Simulation summary

Hf2Ta3Nb2C7 (space group I4mm) (+2% biaxial strain in the (001) plane, other dimensions held) was studied in MACE-MPA-0 (machine-learned potential), where its strain energy per atom equals 22.78 meV per atom and its mean in-plane stress σ∥ (positive = tensile) equals 14.91 GPa.
Within r2SCAN, Ni2Cu3 (space group C2/m, no. 12) (-3% uniaxial strain along [100], other dimensions held) is found to have a strain energy per atom of 11.24 meV per atom and a uniaxial stress σ (positive in tension) of -11.27 GPa.
Within MACE-MPA-0 (machine-learned potential), CdGeO3 (space group R-3c, no. 167) (-2% biaxial strain in the (0001) plane) is found to have a strain energy per atom of 11.88 meV per atom and a mean in-plane stress σ∥ (positive = tensile) of -9.198 GPa.
Within LDA, CdHgAsI (space group R3m, no. 160) (-3% biaxial strain in the (0001) plane) is found to have a strain energy per atom of 21.58 meV per atom and a mean in-plane stress σ∥ (positive = tensile) of -3.812 GPa.
Within PBEsol, SnSi7 (space group P-43m, no. 215) (+1.5% uniaxial strain along [110], other dimensions held) is found to have a strain energy per atom of 2.369 meV per atom and a uniaxial stress σ (positive in tension) of 2.329 GPa.
A nanosheet of Ge2SSe (+1% biaxial strain in its plane) was studied in SevenNet-l3i5 (machine-learned potential), where its strain energy per atom equals 0.971 meV per atom and its mean in-plane stress (σxx + σyy)/2 (negative in compression) equals 0.364 N/m.
Within PBE+D4, InGa3N4 (space group P3m1, no. 156) (-3% uniaxial strain along [0001], other dimensions held) is found to have a strain energy per atom of 12.47 meV per atom and a uniaxial stress σ (positive in tension) of -10.63 GPa.
hexagonal-diamond Ge (space group P63/mmc) (+0.5% uniaxial strain along [11-20]) was studied in GFN1-xTB (tight binding), where its strain energy per atom equals 0.152 meV per atom and its uniaxial stress σ (positive in tension) equals 0.414 GPa.